Computed values

MoTa [Cmmm, orthorhombic], +1.2% shear, axes [100] and [010] by EAM (force field) => energy relative to the unstrained cell 0.786 meV/atom, shear stress 1.262 GPa
ReS4V, nanosheet, biaxial strain ε∥ = -2% by MACE-MPA-0 (machine-learned potential) => energy relative to the unstrained cell 9.163 meV/atom, mean in-plane stress, positive in tension -2.565 N/m
Al8Cu3Ru [C222, orthorhombic], under biaxial strain of +1% in the (010) plane by DFT (LDA) (remark: doubtful) => energy relative to the unstrained cell 1.499 meV/atom
GeO8SiZr2 [I-4, tetragonal], uniaxially strained by -2.4% along [110] by rigid-ion Morse (force field) => energy relative to the unstrained cell 6.992 meV/atom, uniaxial stress, positive in tension -9.159 GPa
HfO4Zr [P-4m2, tetragonal], uniaxially strained by -0.5% along [001] by DFT-PBE => energy relative to the unstrained cell 0.273 meV/atom, uniaxial stress, positive in tension -1.338 GPa
O4RuTi [Cmmm, orthorhombic], (100)-plane biaxial strain: +3%, cell clamped out of plane by DFT-PBE (remark: doubtful) => energy relative to the unstrained cell 32.46 meV/atom
NbW2S5Se, sheet, +3% uniaxial strain along a shortest lattice vector, other dimensions held by PET-OMat-S (machine-learned potential) => energy relative to the unstrained cell 9.507 meV/atom, uniaxial stress, positive in tension 3.212 N/m
low cristobalite (O2Si), uniaxially strained by -1.5% along [001], zero transverse strain by MACE-MPA-0+D3(BJ) (machine-learned potential) => energy relative to the unstrained cell 0.513 meV/atom, uniaxial stress, positive in tension -0.778 GPa